compound; symmetry; case; functional; remark; result
ordered TiGe0.5Si1.5; C2; (100)-oriented surface, film thickness 6.4 Å; vdW-DF-C09; -; DOS near EF (about ±0.2 eV) 0.643 states/eV per atom
Pd1 Pt5 Si3; C2; -; GGA-PBE; -; "DOS near EF (about ±0.2 eV) 0.284 states/eV per atom; Hill shear modulus 65.57 GPa; Young's modulus E in the Hill approximation 177.2 GPa"
VW; Cmmm; -; GGA-PBE; -; "DOS near EF (about ±0.2 eV) 0.863 states/eV per atom; mean Fermi velocity ⟨vF⟩ 5.050 10⁵ m/s"
AgCuAl; I4mm; (100) surface, 14.2 Å film; r2SCAN meta-GGA; doubtful; DOS near EF (about ±0.2 eV) 0.287 states/eV per atom
tetragonal iron monotelluride; P4/nmm; free-standing 2D crystal, 4 monolayers; rev-vdW-DF2; -; "DOS near EF (about ±0.2 eV) 0.710 states/eV per atom; spin polarization near EF 15.38 %; largest local spin magnetic moment μ_spin 1.976 μB"
Co2 Pd1 Pt1; Pmmm; (110)-oriented surface, film thickness 6.5 Å; GGA-PBE; -; "DOS near EF (about ±0.2 eV) 1.153 states/eV per atom; spin polarization near EF -73.33 %; largest local spin magnetic moment μ_spin 2.027 μB"
protactinium dicarbide (PaC2); -; (001)-oriented film, around 9 Å in thickness; GGA-PBEsol; -; DOS near EF (about ±0.2 eV) 0.772 states/eV per atom
Cu2 Ni1; Immm; (100)-oriented surface, film thickness 6.2 Å; GGA-PBEsol; doubtful; DOS near EF (about ±0.2 eV) 0.683 states/eV per atom
Au1 Bi3 Ga2; P6/mmm; -; GGA-PBE; -; DOS near EF (about ±0.2 eV) 0.480 states/eV per atom
chromium monosilicide (CrSi); P213; (001)-oriented surface, film thickness 6.8 Å; WC; doubtful; DOS near EF (about ±0.2 eV) 0.878 states/eV per atom
tetragonal rutile vanadium(IV) oxide; -; (100)-oriented surface, film thickness 9.1 Å; GGA-PBE; -; "DOS near EF (about ±0.2 eV) 0.385 states/eV per atom; spin polarization near EF 98.92 %; largest local spin magnetic moment μ_spin 1.343 μB"
MoIrCuAl6; I4mm; (100) surface, 6.0 Å film; DFT-LDA; -; DOS near EF (about ±0.2 eV) 0.550 states/eV per atom
marcasite iron ditelluride; -; (001)-oriented surface, film thickness 9.6 Å; GGA-PBEsol; doubtful; DOS near EF (about ±0.2 eV) 0.860 states/eV per atom
TaW; Cmmm; -; vdW-DF-cx; -; "DOS near EF (about ±0.2 eV) 0.737 states/eV per atom; mean Fermi velocity ⟨vF⟩ 6.505 10⁵ m/s"
Ta2VC3; Immm; (001) surface, 4.6 Å film; GGA-PBE; -; DOS near EF (about ±0.2 eV) 0.714 states/eV per atom
Au1 Cu1 Sn2; P-6m2; (11-20)-oriented surface, film thickness 4.2 Å; r2SCAN meta-GGA; doubtful; DOS near EF (about ±0.2 eV) 0.392 states/eV per atom
B2 CuZn; -; (110)-oriented surface, film thickness 12.3 Å; optB88-vdW; -; DOS near EF (about ±0.2 eV) 0.280 states/eV per atom
Ge1 Pd1 Pt1 Si1; Pmc21; -; r2SCAN meta-GGA; -; DOS near EF (about ±0.2 eV) 0.229 states/eV per atom
Co1 Pt1 Si2; P21; (001)-oriented surface, film thickness 4.7 Å; RPBE; doubtful; DOS near EF (about ±0.2 eV) 0.535 states/eV per atom
rock-salt ScBi; Fm-3m; (110) surface, 14.7 Å film; GGA-PBEsol; -; DOS near EF (about ±0.2 eV) 0.306 states/eV per atom
B11 TiCu; -; (100)-oriented surface, film thickness 6.2 Å; r2SCAN meta-GGA; -; DOS near EF (about ±0.2 eV) 0.991 states/eV per atom
C40 NbSi2; P6222; -; RPBE; -; DOS near EF (about ±0.2 eV) 0.391 states/eV per atom
titanium mononitride (TiN); -; -; AM05; -; "DOS near EF (about ±0.2 eV) 0.423 states/eV per atom; mean Fermi velocity ⟨vF⟩ 7.045 10⁵ m/s"
bcc radium; -; -; r2SCAN+SOC; -; "DOS near EF (about ±0.2 eV) 1.134 states/eV per atom; mean Fermi velocity ⟨vF⟩ 3.597 10⁵ m/s"
Ge1 Hf2; -; (101)-oriented film, ~8 Å thick, outermost Hf replaced by Li; GGA-PBEsol; -; DOS near EF (about ±0.2 eV) 0.793 states/eV per atom
germanium (Ge); P63/mmc; (10-10)-oriented surface, film thickness 10.3 Å; SCAN; doubtful: the cells may differ in a second way, such as a distortion that only some of them made, so their differences needn't come from the stated change; DOS near EF (about ±0.2 eV) 0.313 states/eV per atom
NiSb2; Pnnm; -; r2SCAN+rVV10; -; DOS near EF (about ±0.2 eV) 0.382 states/eV per atom
anti-rutile dititanium nitride; -; (001)-oriented surface, film thickness 4.5 Å; GGA-PBE; -; DOS near EF (about ±0.2 eV) 1.082 states/eV per atom
Au1 Sc1 Si1; P-6m2; -; r2SCAN meta-GGA; -; DOS near EF (about ±0.2 eV) 0.274 states/eV per atom
C2 Ta1 Ti1; P4/mmm; (110)-oriented surface, film thickness 10.9 Å; GGA-PBE; -; DOS near EF (about ±0.2 eV) 0.321 states/eV per atom
C2 Si1 W1; P63mc; (11-20)-oriented surface, film thickness 7.7 Å; GGA-PBEsol; -; DOS near EF (about ±0.2 eV) 0.484 states/eV per atom
Nb1 O4 W1; Cmmm; (100)-oriented surface, film thickness 14.1 Å; r2SCAN meta-GGA; -; DOS near EF (about ±0.2 eV) 0.515 states/eV per atom